Calculated properties

LaCo₃Pd₂ [Cmmm, orthorhombic] by r2SCAN => magnetic moment 0.84 μB/atom
La₂VNiO₆ [R3̄, rhombohedral] by PBEsol (remark: not the ground state) => magnetic moment 0.25 μB/atom
Zr2FePd [P4/mmm] by PBEsol => magnetic moment 0.18 μB/atom
MoAu3 [Pmmn] by PBEsol+SOC => magnetic moment 0.19 μB/atom